GeSiC (#8) by GAM => formation energy 0.5 eV/atom
AuGaS$_{2}$ (#84) by GGA-PBEsol => formation energy -0.4 eV/atom